DFT results

Within harmonic transition-state theory on RPBE//rev-vdW-DF2, Mo–H bond cleavage in adsorbed MoH, leaving Mo* and H*, on Mo3Si(110) with Si termination is found to have a log10 k_fwd (s⁻¹) at 200 °C of 8.5, a log10 k_fwd (s⁻¹) at 300 °C of 9.4, a log10 k_fwd (s⁻¹) at 400 °C of 10.0 and a log10 of the backward rate constant in site⁻¹ s⁻¹ at 300 °C and unit coverages of 12.4.
the gas-phase reaction AlH2Cl → AlHCl + H was studied in a collision-limit estimate on r²SCAN-D4//PBE0-D3(BJ) (remark: not checked against measurements), where its upper limit of log10 k∞ (k∞ in s⁻¹) at 200 °C equals -20.0, its upper limit of log10 k∞ (k∞ in s⁻¹) at 300 °C equals -13.5 and its upper limit of log10 k∞ (k∞ in s⁻¹) at 400 °C equals -9.0.
hydrogen interstitial (H_i) in a-In-Ga-Zn-O with In:Ga:Zn = 3:1:2 (168-atom sample no. 6) was studied in HISS (remark: a learned potential made the glass; not checked against measurements), where its charge transition level ε(+1/-1) below the CBM using the lowest-energy site of each charge state (-1 state restricted to the hydride) equals -0.66 eV and its CTL (+1/-1) depth from the CBM, most stable site at each charge equals -0.66 eV.
Within r²SCAN+rVV10, the reaction Si-H* + InMe3 → Si-InMe2* + CH4 (ligand exchange on a hydrogen-ended surface) on Si(100)-(2×1), with one H on each dimer atom (1.18 nm² cell) (remark: not checked against measurements) is found to have an E_ads before reaction (negative = bound) of -0.48 eV, an energy of reaction between isolated reactants and isolated products of -1.22 eV, an energy change from separated reactants to products still adsorbed on the surface of -1.42 eV and a ΔE_des of the gaseous product of 0.20 eV.
gaseous BCl2 was studied in PBE0-D3(BJ), where its distance from the central B to the ligand Cl atom equals 1.719 angstrom, its intrinsic atomic orbital charge on the central B equals 0.02 e and its q_Bader(B), central atom equals 1.42 e.
Within DFT-LDA, anatase-type TiO2 with Si occupying 3 of the Ti sites in 8 formula units (one quasi-random cell, stress-free, space group P2, the ideal anatase cell's axes a ≤ b, single domain at 0 K and fixed strain) (remark: the same calculation in r2SCAN+rVV10 missed its lab check) is found to have a mean static dielectric constant ε0 of 24.0, a static dielectric constant along a of 25.2, a static relative permittivity along the b axis of 25.2 and a total (ionic + electronic) dielectric constant in the c direction of 21.6.
The reaction Ru(cymene)(chd) → Ru(cymene)* + chd (Ru(cymene)(chd) = (1,3-cyclohexadiene)(p-cymene)ruthenium) on AlN(0001), with NH2 on three in four of the top Al atoms and NH3 on the rest (1.00 nm² cell, gas at 10 Pa) was studied in transition-state theory on HSE06-D3(BJ)//r²SCAN+rVV10 (remark: r2SCAN+rVV10 missed its lab check on sticking probabilities; a lower path may exist; an upper limit; from a constrained structure, not a true saddle; the polar slab has an unscreened field; with estimated vibrations), where its log10 of the reactive sticking coefficient at 250 °C equals -27.3.
Within transition-state theory on r²SCAN+rVV10, the reaction Si2H6(g) → Si2H5* + H* (dissociative adsorption) at the two atoms of one dimer (bare Si and bare Si) on clean Si(001)-2x1, one Sb in the nearest non-bonded like site of the top layer (2.36 nm² cell) (remark: this method missed its lab check on barriers) is found to have a log10(k/s⁻¹) from the adsorbed state at 800 °C of 10.8 and a log10(k/s⁻¹) from the adsorbed state at 1000 °C of 10.9.
Within CCSD(T)//ωB97X-D3(BJ), the polar dissociation of an isolated SiClBrI2 molecule to SiBrI2⁺ and Cl⁻ by electron impact (remark: not checked against measurements) is found to have a minimum energy thermochemically required for the reaction at 0 K of 8.13 eV.
perovskite BiScO3 (stress-free, space group R3c, pseudocubic axes a ≤ b ≤ c) was studied in DFT (PBEsol) (remark: the same calculation in PBEsol on the r2SCAN+rVV10 structure missed its lab check), where its optical dielectric constant ε_opt (E ∥ a) equals 6.19, its bb component of the electronic dielectric tensor equals 6.19 and its clamped-ion dielectric constant in the c direction equals 6.19.
the reaction chd* → cyclo[CH2CHCHCHCHCH]* + H* on Mo/N-terminated β-Mo2N(001) (chd: 1,3-cyclohexadiene) was studied in optB88-vdW//rev-vdW-DF2 (remark: the same calculation in rev-vdW-DF2 missed its lab check), where its transition-state energy relative to the adsorbed reactant equals 0.62 eV and its ETS − E(gas-phase reactant) equals -2.03 eV.
Within HSE06 hybrid DFT, LiNi2Si [Fm-3m] (r2SCAN structure) is found to have a Sharvin conductance per unit area through the (001) plane of 1.13 ×10¹⁵ S/m², a Sharvin conductance per unit area through the (110) plane of 1.18 ×10¹⁵ S/m² and a Sharvin conductance per unit area through the (111) plane of 1.23 ×10¹⁵ S/m².
Within DFT (PBEsol), Pca2₁ ZrO2 with Ge on 12.5% of the cation sites, clustered on neighbouring sites (stress-free, Zr28Ge4O64 cell, single domain, axis 1 the long one and 3 along the polarization as counted from fluorite) (remark: not checked against measurements) is found to have a piezoelectric tensor component e33 of -1.86 C m⁻², a piezoelectric tensor component e31 of -1.74 C m⁻², a piezoelectric tensor component e32 of -1.74 C m⁻², a piezoelectric tensor component e15 of -0.37 C m⁻² and a piezoelectric tensor component e24 of 0.71 C m⁻².
dissociative electron attachment to gas-phase YFCl2 yielding YFCl⁻ + Cl was studied in ωB97M-V//ωB97X-D3(BJ) (remark: not checked against measurements), where its minimum energy thermochemically required for the reaction at 0 K equals 4.00 eV.
Within harmonic transition-state theory on RPBE//rev-vdW-DF2, Co(CO)4* dissociation into Co(CO)3* and CO* on Co(0001) (remark: it probably has a faster way to split; further bonds break past the saddle) is found to have a log₁₀ of the surface reaction probability per collision from the gas phase at 300 °C of 0.0.
Within ωB97M-V/SMD//B3LYP-D4, the first transition state in the aqueous oxidation of the Si-Si bond of Si(SiH3)(PH2)(OH)-SiH3 (a cluster model of silicon with phosphorus) by peracetic acid (3 further explicit waters, etchant at 1 mol/L, multistep oxidation; at this point: Si-O forms and H transfer) is found to have a Wiberg index of the scissile Si–Si bond to the leaving group of 0.94, an IAO charge on the central Si atom of 0.72 e, an IAO partial charge of the leaving silicon atom of 0.34 e and a Wiberg bond order of the Si–O bond being formed of 0.22.
As-doped 4H-SiC (P6₃mc, 1.0×10²¹ cm⁻³, 2.08% of C sites substituted) (periodic array of neutral dopants, site beside 4 Si (hexagonal), at the undoped r2SCAN lattice, site symmetry 3m, no spin-orbit coupling) was studied in HSE06 on r²SCAN geometries (remark: not checked against measurements; another form is close in energy, and other methods may prefer it), where its energy of the lowest split conduction-band-edge level in the doped crystal relative to the undoped edge equals -0.402 eV, its spectral weight of the lowest level of the split conduction band edge equals 24 %, its doping-induced shift of the second-lowest level of the split conduction band edge equals -0.089 eV, its spectral weight of the second-lowest level formed by splitting of the conduction band edge Ec equals 8 %, its change in energy on doping of the third-lowest component of the split conduction band edge equals -0.011 eV and its spectral weight of the third-lowest level into which the conduction band edge splits equals 66 %.
Within HISS, O at an interstitial site in a-InGaZnO4 (at a site where it rests at charge 0 as a peroxide ion, with O bonded to Ga at 2.05 Å, and O bonded to In at 2.15 Å, In at 2.21 Å, In at 2.65 Å, Fermi level at the conduction band minimum, against ½O2) (remark: a learned potential made the glass; not checked against measurements, and a related check on crystals missed; a single hole may be bound too weakly; one site in one model) is found to have a charged-state formation energy (q = -1) of 0.24 eV.
The reaction C4H9S* → C4H8 + SH* at a full inhibitor layer of butanethiol (bound by BuSH + OH* → C4H9S* + H2O; 4.1 per nm²) on a-MoO3 with 4.1 OH/nm² (Mo native oxide model) (1.46 nm² cell) was studied in transition-state theory on HSE06-D3(BJ)//r²SCAN+rVV10 (remark: r2SCAN+rVV10 missed its lab check on layers' densities and losses; its electronic state is in doubt; may be too low, as electrons probably enter the slab's coarsely sampled conduction band; one patch of a glass that a learned potential made; the loss may only thin the layer), where its log10 of the site-normalized net reaction rate in s⁻¹ at 150 °C, with competing channels neglected equals -10.4, its log10 of the site-normalized net reaction rate in s⁻¹ at 250 °C, with competing channels neglected equals -5.8, its log10 of the site-normalized net reaction rate in s⁻¹ at 350 °C, with competing channels neglected equals -2.7 and its log10 of the site-normalized net reaction rate in s⁻¹ at 450 °C, with competing channels neglected equals -0.4.
The reaction Si-N + H2 → Si-H + H-N of one molecule with one Si-N bond in amorphous phase of Si3N4 (at one 1.75 Å bond picked as typical, with the attacked Si bonded to 4 N, and the leaving N to 3 Si at angles of 113° and 123° to the bond) was studied in rev-vdW-DF2 on r²SCAN+rVV10 geometries (remark: barely checked against measurements; a learned potential made the glass; probably about 0.2 eV too low, to judge by coupled cluster on molecules; the attacked bond doesn't fully break), where its energy of the activated complex relative to the free gas and the bare glass equals 2.40 eV and its activation energy relative to the molecule's lowest-energy state next to the bond equals 1.42 eV.
Within r2SCAN meta-GGA, an O atom (bonded to 2 Ga and 1 Zn; 2.47 Å from the defect) at an O vacancy holding one H (charge -1; as H on metal; the missing O was bonded to 1 In, 2 Ga and 1 Zn; nearest metals Ga at 1.6 Å, In at 1.8 Å, Ga at 2.1 Å, Zn at 2.6 Å and Zn at 3.6 Å) in amorphous indium gallium zinc oxide with an atomic ratio of In:Ga:Zn = 1:2:1 (remark: not checked against measurements; a learned potential made the glass; metals trap two of the electrons, and in HSE06 such forms are almost never as stable as charge +1; without the cell's charged background, about 0.2 eV higher per unit of positive charge; with the core hole its sign may differ) is found to have an initial-state oxygen 1s core-electron binding energy minus its mean value in the film without defects of -0.47 eV and an initial-state O 1s core-level binding energy shift relative to the same atom in the defect-free structure of 0.47 eV.
the gas-phase dissociative ionization e⁻ + CoCl2(NHMe2) → CoCl(NHMe2)⁺ + Cl + 2 e⁻ was studied in ωB97M-V//ωB97X-D3(BJ) (remark: not checked against measurements), where its minimum energy thermochemically required for the reaction at 0 K equals 10.87 eV.
Within r²SCAN+rVV10//rev-vdW-DF2, CH_ads + O_ads → OH_ads + C_ads on the (111) surface of iridium (remark: not checked against measurements) is found to have a reaction energy with each species adsorbed separately of 0.66 eV.
Within r²SCAN with semicore states, an O atom (bonded to 1 In, 2 Ga and 1 Zn at 1.89 to 2.24 Å) in amorphous indium gallium zinc oxide with an atomic ratio of In:Ga:Zn = 2:2:1 (defect-free, quenched sample 7) (remark: such values missed their lab check; a learned potential made the glass) is found to have a ¹⁷O quadrupolar coupling constant C_Q of 1.66 MHz.